hydroxylated monoclinic HfO2(-111), with 2.3 terminal OH, 2.3 bridging OH and 2.3 H2O per nm², C atom (in C5H5Mg; bonded to H, 2 C and Mg; one of 5 alike) of the adsorbed product of the step O-H* + MgCp2 → O-Mg(C5H5)* + CpH, coverage 0.76 per nm² by r2SCAN+rVV10 (remark: the product may have lower forms) → carbon–hydrogen bond length 1.08 angstrom, smallest bond length d(C–C) 1.41 angstrom, max. C-C bond distance 1.42 angstrom, carbon–magnesium bond length 2.40 angstrom, height above the topmost non-hydrogen atom of the adsorbate-free surface 2.6 angstrom
Hf (P63/mmc), B at a vacancy trap site, equilibrium vacancies, 1 bar B2H6 + 1 bar H2, compound formation excluded by RPBE on rescaled r2SCAN geometries (remark: not checked against measurements; a site further from the vacancy may bind it more) → log10 of the equilibrium concentration of dissolved B in atoms per host atom at 100 °C -16.4, log10 of the equilibrium concentration of dissolved B in atoms per host atom at 400 °C -6.5
NbSi2 (P6222), Na diffusing by the vacancy mechanism, occupying the Si lattice site, associated with a missing Si atom by r²SCAN → net Bader charge of the Na atom in the transition state 0.72 e, Na magnetic moment at the saddle point 0 μ_B, transition-state relaxation volume 8.4 Å3, closest Na-Si contact in the saddle-point configuration 2.62 angstrom, closest Na-Nb contact in the saddle-point configuration 2.75 angstrom
3C-SiC (F-43m), Pt on the Si site (PtSi), global-minimum configuration found for each charge state by HSE (remark: the spin is unsure; not checked against measurements) → formation energy relative to the unstrained crystal at -1.5% hydrostatic volume strain, defect charge 0 144 meV, formation energy relative to the unstrained crystal at +1.5% hydrostatic volume strain, defect charge 0 -139 meV, E_f(ε) − E_f(0) for charge state q = 0, biaxial strain ε = -2% in the (001) plane, most favorable orientation 167 meV, E_f(ε) − E_f(0) for charge state q = 0, biaxial strain ε = +2% in the (001) plane, most favorable orientation -396 meV, strain-induced shift in formation energy for the lowest-energy defect orientation, uniaxial stress along [110], -1% strain, q = 0 36 meV, strain-induced shift in formation energy for the lowest-energy defect orientation, uniaxial stress along [110], +1% strain, q = 0 -107 meV
amorphous multicomponent oxide with In, Ga and Zn cations in a mole ratio of 2:3:1, O atom (of those within 4 Å) whose 1s level changes most at an O vacancy (charge +2) by LAK with a full core hole on r2SCAN geometries (remark: such values missed their lab check; a learned potential made the glass; some sites include a lasting rearrangement of the glass) → shift of the O K-edge absorption threshold with respect to the same atom in the absence of the defect, maximum across 36 sites 0.95 eV, O K-edge onset shift std. dev. (1σ, 36 sites) 0.50 eV, E_onset(defect) − E_onset(defect-free) for the O K edge of the same atom, averaged over the 8 sites bound to 2 In and 1 Ga -0.28 eV, per-atom defect-induced shift of the O K-edge onset, averaged over the 5 O sites coordinated by 2 In, 1 Ga and 1 Zn 0.13 eV, E_onset(defect) − E_onset(defect-free) for the O K edge of the same atom, averaged over the 7 sites bound to 1 In and 2 Ga 0.15 eV, per-atom defect-induced shift of the O K-edge onset, averaged over the 4 O sites coordinated by 1 In, 2 Ga and 1 Zn 0.02 eV
wurtzite GaN (P63mc), complex of the N self-interstitial and the N self-interstitial (N_i–N_i), charge 0, C1 symmetry, local vibrational mode: the 3rd highest of 7 found about its light atoms by r²SCAN → harmonic frequency ω 1006 cm-1, harmonic wavenumber ν̃ with both of the defect's nitrogen-14 atoms replaced by nitrogen-15 986 cm-1, harmonic LVM frequency (¹⁵N instead of ¹⁴N on one atom 1.36 Å away from the defect nitrogen) 993 cm-1
c-BN, Sc on the B site (ScB), under the most favourable growth conditions for the dopant, Δμ_Sc = -2.06 eV and Δμ_B = -0.33 eV relative to the elemental phases by r2SCAN with HSE06 band edges + a polaron self-interaction correction (remark: not converged with the cell's size; not checked against measurements) → formation energy at the VBM for charge state +1 7.41 eV
amorphous indium-gallium oxide (1:2 In:Ga), Ga atom (bonded to 4 O; to 5 O without the defect; 3.93 Å from the defect) at an O vacancy holding one H (charge -1; as H on metal; the missing O was bonded to 3 Ga; nearest metals Ga at 2.0 Å, Ga at 2.0 Å, Ga at 2.6 Å, In at 3.2 Å and Ga at 3.3 Å) by r²SCAN (remark: such values missed their lab check; a learned potential made the glass; metals trap two of the electrons, and in HSE06 such forms are almost never as stable as charge +1) → ⁷¹Ga quadrupolar coupling constant C_Q -18.6 MHz, EFG tensor asymmetry 0.15
cyclo[C(CH3)CH2CH2CH2CH] adsorbed on Al-terminated D0₂₃-ZrAl3(110) by rev-vdW-DF2 (remark: this method missed its lab check) → adsorbate binding energy (negative = attractive) -0.90 eV, formation energy with CH4(g) and H2(g) as reference states 4.35 eV
otherwise hydrogen-covered germanium (001)-(2×1) surface, reaction CH2CH(CH3)2* → H* + CH2C(CH3)2(g) (β-hydride elimination; the group's β H atom goes to the Ge atom that bore the alkyl) at the two atoms of one dimer (Ge-CH2CH(CH3)2 and Ge-H), 2.56 nm² surface cell by rev-vdW-DF2//r2SCAN+rVV10 (remark: not checked against measurements) → barrier height 2.69 eV, barrier for the back reaction of the adsorbed products 1.64 eV
gas-phase reaction RhCl3 + PH3 → Rh(PH2)Cl2 + HCl by PW6B95-D3(BJ)//ωB97X-D3(BJ) (remark: the same calculation in ωB97M-V missed its lab check on transition metals' reaction enthalpies; a ground state's spin is unsure) → enthalpy change from reactants to products at 298 K -73.2 kJ/mol
NH2/NH-terminated a-Si3N4 (4.3 NH2 nm⁻², 4.3 NH nm⁻²), etch step (*N)SiF3 + HF(g) + NH3(g) → *NH + NH3(g) + SiF4(g) (HF breaking the last Si-N back bond, with NH3 as the proton's relay; once the site has reacted with 2 HF), four-coordinate Si site, Si-F = 1.57/1.58/1.59 Å and Si-N = 1.68 Å in the initial state, 1.68 Å bond dissociates, 1.16 nm² periodic cell by rev-vdW-DF2//r2SCAN+rVV10 (remark: not checked against measurements; its edge-sharing tetrahedra may be unusually reactive; one patch of a glass that a learned potential made; one site of one small amorphous model; the reference surface relaxed to a lower form; the surface is metastable, as it has a lower form) → reaction energy ΔEr (free reactants → free products) -0.80 eV, reaction energy from separated reactants to adsorbed products -2.02 eV, energy required to desorb both gaseous products 1.22 eV
a free-standing (0001) film of 7 cation layers cut from wurtzite (P63mc) AlN, 2×2 cell, with 3 × (OH⁻ added on the positive face and H⁺ added on the negative face), doped with 1 Ga for Al per 33 Å² cell, dopants in the outermost cation layer at the polarization's negative face by r2SCAN+rVV10 (remark: not checked against measurements; sensitive to the arrangement of H; the k-mesh can miss a band edge) → ionization potential of the positively poled surface 5.37 eV, IP (P⁻ surface) 3.52 eV, depth of the conduction band minimum below the vacuum level of the positive polar face 2.72 eV, E_vac − E_CBM at the negative polar face 0.87 eV, computed energy band gap (counting any surface states) 2.66 eV
cubic ZnS (F-43m) with Br at 6.25% of the S positions and a dopant density of 1.6 × 10²¹ /cm³, periodic neutral impurities, r2SCAN lattice of the undoped host, spin-orbit coupling neglected by HSE06 on r2SCAN geometries (remark: not checked against measurements; the sampled k-points may miss some valleys) → height of the Fermi level above the conduction band bottom in the undoped crystal with the same free-electron density and a uniform neutralising background 1.279 eV
SiH2I adsorbed on Si-terminated Mo3Si(110) precovered with 5.9 I per nm², 1.35 nm² cell by RPBE//rev-vdW-DF2 (remark: the same calculation in rev-vdW-DF2 missed its lab check on clean surfaces) → formation energy relative to SiH4(g), HI(g) and H2(g) 0.78 eV
O2* → 2 O* over hfac-covered Rh(111) at an hfac density of 1.3 nm⁻², 1.57 nm² cell, hfac: hexafluoroacetylacetonate by optB88-vdW//rev-vdW-DF2 (remark: the same calculation in rev-vdW-DF2 missed its lab check on clean surfaces' barriers) → activation energy from the adsorbed reactant 0.14 eV, reverse activation barrier from the separately adsorbed products 2.75 eV
N2H4 on a suspended single layer of WS2, adsorbed without dissociation, 0.72/nm² by RPBE-D3//r2SCAN+rVV10 (remark: not checked against measurements) → electronic adsorption energy ΔE_ads, exothermic negative -0.27 eV
monoclinic ZrO2, Se on the O site (SeO), charge -1, spin 1/2, on the O site with 3 Zr at a mean 2.09 Å, about C1 symmetry, nucleus: Zr with 7 O at 2.06 to 2.29 Å, 3.13 Å from the atom with the most spin by r2SCAN on HSE06 geometries (remark: hardly checked against measurements for such a metal; much of the isotropic part may be the PAW potential's error; the isotropic part is numerically unsure by about 3 MHz; the orbital term is left out, and may be large; the isotropic part lacks core polarization; in a test radical the isotropic part was over 25% off the all-electron value) → isotropic hyperfine parameter a for zirconium-91 29.1 MHz
TiSi (Pnma), W in solid solution, element-rich limits at μi = μi(pure element) or where a vacancy formation energy reaches zero, other compounds neglected by optB86b-vdW on r2SCAN geometries (remark: not checked against measurements; this route is in doubt) → equilibrium Ea for interstitial diffusion from the ground-state site, Ti-rich 5.20 eV, equilibrium Ea for interstitial diffusion from the ground-state site, Si-rich 6.74 eV
short-circuited ZrB2(0001)/Al0.75Y0.25N(0001)/ZrB2(0001) capacitor with a wurtzite film and Zr-terminated electrodes, 8-cation-plane alloy film, zigzag-chain minority-cation order, AlB2-type ZrB2 strained to match, abrupt contacts, single-domain state by TASK on r2SCAN+rVV10 geometries (remark: the same calculation in HSE06 missed its lab check; the electrode is strained by up to 5.6%; carriers spilled into the film in r2SCAN+rVV10, so barriers and fields reflect a pinned band edge, not the interface) → conduction-band offset from the electrode Fermi level (P away from the interface) -0.32 eV, Φn (P pointing toward the interface) 2.25 eV, Φp (P pointing away from the interface) 4.61 eV, hole barrier height for polarization directed toward the interface 2.04 eV
aqueous-phase reaction of OH⁻ with Si(SiH3)2(OH)-SiH3 (Si cluster model) that breaks the Si-Si bond, with 2 extra explicit water molecules and 1 M etchant, via an associative route by PBE0-D3(BJ)/SMD//B3LYP-D4 (remark: this method missed its lab check) → Gibbs free energy of the reactant complex relative to the separated reactants at 25 °C -31.4 kJ/mol, Gibbs free energy of the first transition state (Si-O bond formation and H transfer) relative to the separated reactants at 25 °C 30.9 kJ/mol, ΔG(INT1, adduct) at 25 °C relative to separated reactants 8.4 kJ/mol, Gibbs free energy of TS2 (Si–Si bond cleavage) relative to the separated reactants at 25 °C 22.6 kJ/mol, free energy of intermediate 2, with the bond cleaved and a new group on the centre, relative to the isolated reactants at 25 °C -0.4 kJ/mol, ΔG(separated reactants → H-transfer TS3) at 25 °C -1.1 kJ/mol
OH-terminated α-cristobalite SiO2(101) bearing 4.9 single Si–OH groups per square nanometer, N atom (in Cl2H2NV; bonded to 2 H and V; donating an H bond to O) of the adsorbed product of the step O-VCl3* + NH3 → O-VCl2(NH2)* + HCl (earlier: VCl4 binds at O-H and loses Cl as HCl), adsorbate coverage of 0.61 per nm² by r2SCAN+rVV10 (remark: the product may have lower forms) → shortest N–H bond length 1.01 angstrom, longest N-H bond distance 1.02 angstrom, nitrogen–vanadium bond length 1.79 angstrom, hydrogen-bond distance from the donated H to the O acceptor 2.20 angstrom, height above the topmost non-hydrogen atom of the adsorbate-free surface 1.5 angstrom
N2H4 adsorbate on the Ir(211) slab with a pre-existing adlayer of 1.6 Cp rings/nm², surface cell area 1.82 nm² by rev-vdW-DF2 → shortest N-Ir distance (adsorbate N, surface Ir) 2.16 angstrom, maximum N-H bond length within the adsorbate 1.04 angstrom, N-N bond length of the adsorbed species 1.47 angstrom
gas-phase protonolysis TS for W(CH3O)Br4 + CH3OH → W(CH3O)2Br3 + HBr, on the doublet potential energy surface by ωB97X-D3(BJ) → length of the forming H–Br bond 1.54 angstrom, Mayer bond order of the forming H-Br bond 0.73
a-InGaZnO4 at a low density of 4.75 g/cm³, In atom (bonded to 5 O; 2.74 Å from the defect) at an O vacancy (charge 0; the missing O was bonded to 2 In and 1 Ga; nearest metals In at 1.5 Å, Ga at 1.7 Å, Zn at 2.5 Å, In at 2.7 Å and Ga at 3.0 Å) by r²SCAN (remark: such values missed their lab check, which had only other elements; a learned potential made the glass; includes a lasting rearrangement of the glass) → quadrupole coupling constant C_Q of ¹¹⁵In 388 MHz, EFG tensor asymmetry 0.10
Ru(acac)2(CO)2/O3 thermal ALD process for Ru on Ru(10-11), doses: 10 Pa for 2 s then 100 Pa for 10 s, with 5 s purges, acac: acetylacetonate by a mean-field microkinetic model on r2SCAN+rVV10//rev-vdW-DF2 (worse than guessing on published processes) (remark: this model missed its lab check; the precursor already loosens a ligand as it lands; the model has no sink for the precursor's carbon, so any that stays limits growth; saturation is unsure, as dense layers rebuild the surface; self-limited growth) → net Ru atom uptake per ALD cycle at 200 °C 1.8 atoms/nm², net Ru atom uptake per ALD cycle at 300 °C 2.8 atoms/nm², net Ru atom uptake per ALD cycle at 400 °C 3.6 atoms/nm²
Cu (Fm-3m), (111) cleavage with In replacing Cu atoms at the fracture plane, Γ_In = 6.03 nm⁻² (1 per 3 primitive 2D cells), cell charge q = 0, cleaved between atomic planes spaced by 2.06 Å by r²SCAN (remark: this method missed its lab check) → change in relaxed ideal work of fracture per In atom (energy at the new surface minus that in the bulk, negative if embrittling) -1.28 eV, relative change in relaxed work of separation with respect to the pure crystal -39.4 %
reaction Co(iPr-amd)2* → Co(CH3CH(CH3)NC(CH2)NCH(CH3)CH3)(iPr-amd)* + H* on Si-terminated CoSi2(111) precovered with 6.1 Co per nm², 1.49 nm² cell, iPr-amd: N,N'-diisopropylacetamidinate by RPBE//rev-vdW-DF2 (remark: the program warned about an electronic state; may be bound too weakly, as this method favours another spin) → apparent activation energy relative to the gas-phase reactant 1.31 eV
insertion reaction Nb(CH3)3Cl2 + SiCl2 → Nb(SiCl3)(CH3)3Cl in the gas phase by collision-limit rate theory on PW6B95-D3(BJ)//ωB97X-D3(BJ) (remark: the same calculation in ωB97M-V missed its lab check on rates; no saddle was found, and the real rate may be far lower; may be far slower at low pressure) → log10 rate constant (upper bound, cm3 molecule-1 s-1, 100 °C, high-P limit) -9.6, log10 rate constant (upper bound, cm3 molecule-1 s-1, 200 °C, high-P limit) -9.5, log10 rate constant (upper bound, cm3 molecule-1 s-1, 300 °C, high-P limit) -9.5, log10 rate constant (upper bound, cm3 molecule-1 s-1, 400 °C, high-P limit) -9.4
carbon-doped oxide (SiCOH) with one CH3 for every three Si (amorphous Si30C10O55H30 model), reaction Si-O + HBr → Si-Br + H-O of one molecule with one Si-O bond, single site chosen for a low-energy transition state: bond length 1.65 Å, Si under attack with 3 O and 1 C neighbors, departing O with 2 Si neighbors and a bond angle of 122° by r2SCAN+rVV10 (remark: not checked against measurements; the glass is a bond-switching model) → energy of the pre-reaction complex relative to the gas-phase molecule and the bare glass -0.44 eV
the aqueous cleavage of the Zr-O bond of Zr(OH)3-OZr(OH)3 (a cluster model of ZrO2) by H3PO4, no further explicit waters, etchant at 1 mol/L, a path on which the metal first binds the new group by ωB97M-V/SMD//B3LYP-D4 (remark: this method missed its lab check; includes the metal's uptake of water; the metal may hold too few waters; forms with a further bridge, which can be much lower, were left out) → Gibbs free energy of the reactant complex relative to the separated reactants at 25 °C -17.9 kJ/mol, Gibbs free energy of the first intermediate (bond intact, new non-water ligand on the metal) relative to the separated reactants at 25 °C -28.9 kJ/mol, Gibbs free energy of the second intermediate (bond intact, new non-water ligand on the metal) relative to the separated reactants at 25 °C -71.2 kJ/mol, ΔG(separated reactants → H-transfer TS3) at 25 °C -44.0 kJ/mol, ΔG(separated reactants → Int3, 25 °C) with the bond unbroken and a new metal-bound group other than H₂O -48.7 kJ/mol, Gibbs free energy of TS4 (Zr–O bond formation) relative to the separated reactants at 25 °C -41.7 kJ/mol
amorphous multicomponent oxide with In, Ga and Zn cations in a mole ratio of 1:4:1, O atom (bonded to 2 Ga and 1 Zn at 1.80 to 2.19 Å), pristine structure from quench run 4 by r2SCAN with semicore states (remark: such values missed their lab check; a learned potential made the glass) → nuclear quadrupole coupling constant C_Q of ¹⁷O 6.37 MHz